Calculated properties

According to PET-OMAD-S (machine-learned potential), Hf2GaAl (space group Cmmm) has a bulk elastic modulus of 119 GPa.
According to PBEsol, monoclinic Ga$_{3}$SbSe$_{3}$Te$_{3}$ (space group Cm) has a ρ of 5.708 g/cm^3, an average nearest-neighbor distance ⟨d$_{NN}$⟩ of 2.563 Å, a unit-cell parameter a of 19.69 Å, a b of 4.050 Å, a c lattice constant of 6.968 Å and a conventional-cell β of 95.66 °.
According to PBE, a free-standing 2D crystal of CuBr (copper monobromide) has an electron affinity of 3.7 eV.
According to PBE+D3(BJ), GeSi3O8 (space group C2) (-0.8% biaxial strain in the (001) plane) has a hole eff. mass (directional harmonic avg.) of 2.362 mₑ.
At the PBEsol level, trigonal MgZn$_{3}$S$_{4}$ (space group P3m1) (-1.5% biaxial strain parallel to (0001)) (remark: without LO-TO splitting) shows a highest-frequency Γ mode without LO–TO splitting of 399 cm^-1.
According to LDA, monoclinic TiVO$_{4}$ (space group P2$_{1}$/c) (+0.5% biaxial strain parallel to (001)) has a largest atomic spin magnetic moment of 0.802 μ_B, an energy relative to the unstrained structure of 0.489 meV per atom and a mean biaxial stress (tension positive) of 2.025 GPa.
At the r²SCAN+rVV10 level, triclinic PtSSe (space group P$\bar{1}$) (ordered, space group P$\bar{1}$, 54% unlike pairs) (remark: doubtful: it includes the strain energy of another functional's geometry) shows a total-energy difference E − E(ordered C2/m) of 1.075 meV per atom.
According to r2SCAN, monoclinic NaH$_{2}$PO$_{3}$Te (space group Cm) (remark: doubtful) has a hole eff. mass (directional harmonic avg.) of 1.142 mₑ.
At the LDA level, InAl2B3N6 (space group Amm2) (remark: doubtful: it includes the strain energy of another functional's geometry) shows a formation enthalpy of -0.8 eV atom⁻¹.
According to PBEsol, trigonal Ta$_{2}$NbCo$_{9}$ (space group P$\bar{3}$m1) (at 7.5 gigapascals) has an average DOS within approximately ±0.4 eV of the Fermi level of 1.036 states/eV per atom.
At the PET-OMat-S (machine-learned potential) level, AuCrTe2 (space group P-3m1) (-2% biaxial strain in the (11-20) plane) shows a mean atomic volume of 23 A^3/atom.
At the LDA level, Ag2Ga2SSe3 (space group P3m1) shows an average DOS within approximately ±0.2 eV of the Fermi level of 0.519 states/eV per atom.
According to PBEsol, a free-standing 2D crystal of Sb$_{2}$Se$_{2}$Te has an electron affinity of 4.7 eV.
According to PBE+D3(BJ), MoReS4 (space group Pmma) (+1.5% uniaxial strain along [010]) has a mean atomic volume of 17 A^3/atom.
According to PBEsol, GaAlPAs (space group P3m1) has a wavenumber of the lowest-lying optical phonon at the Brillouin zone centre (negative if imaginary) of 50.21 cm^-1.
At the r²SCAN+D3(BJ) level, GaAl2SbAs2 (space group I-4m2) (at 4 GPa) shows a hole eff. mass (directional harmonic avg.) of 0.216 mₑ.
According to HSE06@PBE, cubic Sn$_{3}$SiC$_{4}$ (space group P$\bar{4}$3m) (+1.5% equibiaxial strain in (001), other strain components zero) has a calculated E$_{g}$^dir of 2.342 eV.
At the PBE+D3(BJ) level, rhombohedral MgAl$_{2}$S$_{2}$Se$_{2}$ (space group R$\bar{3}$m) shows a second-order elastic constant C$_{13}$ of 13.58 GPa, a second-order elastic constant C$_{33}$ of 52.71 GPa, a second-order elastic constant C$_{44}$ of 11.71 GPa and a Voigt-Reuss-Hill Poisson ratio ν$_{VRH}$ of 0.272.
At the r2SCAN level, trigonal MgIn$_{2}$HfO$_{6}$ (space group P$\bar{3}$m1) (+2.25% [11$\bar{2}$0] uniaxial strain) shows a wavenumber of the lowest-lying optical phonon at the Brillouin zone centre (negative if imaginary) of 66.93 cm^-1, an average electronic part of the relative permittivity of 4.346 and a n$_{∞}$ (orientational average) of 2.085.
According to PET-OMAD-S (machine-learned potential), WC-type MoN (space group P-6m2) has a structural energy difference relative to the P63/mmc form of 81.03 meV per atom.
At the SCAN level, tetragonal FeNi$_{3}$AgAl$_{3}$ (space group P4mm) (remark: doubtful: it includes the strain energy of another functional's geometry) shows a formation enthalpy of -0.4 eV atom⁻¹.
At the PBEsol level, In3Cu5O4 (space group Cm) (-2% biaxial strain in the (010) plane) (remark: doubtful: the average over energy may be far from the value at the Fermi level itself, and can even change the other way) shows an average DOS within approximately ±0.4 eV of the Fermi level of 0.197 states/eV per atom.
At the PBE+D3(BJ) level, trigonal TaWS$_{2}$Se$_{2}$ (space group P3m1) ([1$\bar{1}$00] axis strained by +2.4%, remaining dimensions unchanged) (remark: doubtful: the average over energy may be far from the value at the Fermi level itself, and can even change the other way) shows an average DOS within approximately ±0.4 eV of the Fermi level of 0.347 states/eV per atom.
At the PBE+U level, rhombohedral TiFe$_{3}$O$_{6}$ (space group R3) (+2% biaxial strain parallel to (0001)) shows a largest atomic spin magnetic moment of 4.225 μ_B.
At the PBEsol level, tetragonal TaNb$_{4}$VN$_{6}$ (space group P4/mmm) (at 10 gigapascals) shows a mean atomic volume of 10 A^3/atom.
At the MACE-MPA-0 (machine-learned potential) level, Pb2TiMnO6 (space group P4/mmm) (+1% biaxial strain in the (001) plane) shows an energy relative to the unstrained structure of 2.075 meV per atom and a mean biaxial stress (tension positive) of 2.659 GPa.
According to PBE, Ge2ZrTiO6 (space group Pmm2) has a formation enthalpy of -2.2 eV atom⁻¹.
At the PBE level, monoclinic TaNbO$_{4}$ (space group P2$_{1}$/c) shows a formation enthalpy of -2.6 eV atom⁻¹.
At the MACE-MPA-0 (machine-learned potential) level, trigonal Ir$_{7}$GeSi (space group P3m1) shows a mean atomic volume of 15 A^3/atom.
At the optB86b-vdW level, PtCuAsS2 (space group Cmc21) (+2.4% uniaxial strain along [010]) (remark: doubtful) shows an average DOS within approximately ±0.2 eV of the Fermi level of 0.111 states/eV per atom.
At the rigid-ion Morse (force field) level, tetragonal Ba$_{2}$SnO$_{4}$ (dibarium stannate) (space group I4/mmm) shows a bulk elastic modulus of 101 GPa.
According to rev-vdW-DF2, monoclinic Ge$_{3}$C$_{5}$ (space group Cm) (at 1.5 gigapascals) has a unit-cell parameter a of 11.93 Å, a b of 3.109 Å, a c lattice constant of 5.361 Å, a ρ of 4.660 g/cm^3, an average nearest-neighbor distance ⟨d$_{NN}$⟩ of 1.617 Å and a minimum first-shell distance around C of 1.353 Å.